Simulation summary

Cu2Zn3Sb4O16 in No. 1 by r2SCAN+U => share of the heat-carrying phonons' scattering that is by four-phonon collisions at 300 K by the Boltzmann equation in r2SCAN+U 16.6 %
Nb3Mo5 in Im-3m by DFT (r2SCAN) => ratio of the second-greatest to the greatest of the three principal plasma energies 1, share of sunlight that a flat surface absorbs 32 %, transmittance of daylight through a film 200 nm thick 0.00 %, plasmonic quality −ε1/ε2 at 555 nm 0.01, reflectance at 555 nm 58 %, contrast of the reflectance between polarisations at 555 nm 0 points
Ca2CuN2 in No. 139 by r2SCAN+rVV10 => formation energy -0.75 eV per atom
Mg3Se2S in No. 9 by Boltzmann equation in r2SCAN => ratio of the best direction's lattice thermal conductivity to the worst's at 300 K by the Boltzmann equation in r2SCAN 1.22, lattice thermal conductivity in its worst direction at 300 K by the Boltzmann equation in r2SCAN 11.65 W/(m K), mean width of the phonons, as a share of their frequency, at 300 K by the Boltzmann equation in r2SCAN 0.75 %, mean lattice thermal conductivity at 300 K by the Boltzmann equation in r2SCAN 12.88 W/(m K)
MgGaAlS4 in No. 82, gap: HSE06 by the Bethe-Salpeter equation (on r2SCAN's bands, from HSE06's gap) => photon energy of the first bright exciton (counted from HSE06's gap) 3.90 eV
SbTe2 in No. 164 by vdW-DF-cx => volume 31.1 Å³ per atom
Ti2IrGa3 in No. 194 by DFT (r2SCAN) => formation energy -0.65 eV per atom
CaBeSe2 in No. 43 by DFT (r2SCAN) => net magnetic moment 0.00 μB per atom